| Compound | Symmetry | Theory | Real part of the dielectric function at 633 nm | Im(ε) at 633 nm |
|---|---|---|---|---|
| Ti2RhSi2 | P4/mbm | r2SCAN meta-GGA | 9.0 | 24 |
| Y2CSb | P63/mmc | r2SCAN meta-GGA | 2.0 | 12 |